Simulation summary

formula  space group  method  electron effective mass [electron masses]
B2H14N2Ra  Pnc2  r2SCAN+rVV10  0.60
C16H12CoN2O6  P21/c  r2SCAN+rVV10  8.40
YIn4Br7  C2/m  r2SCAN+rVV10  0.83
Br4Cu2Fe  I-42m  r2SCAN+U+rVV10  29.00
Br5Cs6H  C2/m  r2SCAN+rVV10  0.71
Cl6FK3Mg2  I4/mmm  r2SCAN+rVV10  0.44
layered LiRhO2  R-3m  r2SCAN  1.20
Ag3F8Ta  C222  r2SCAN+rVV10  0.84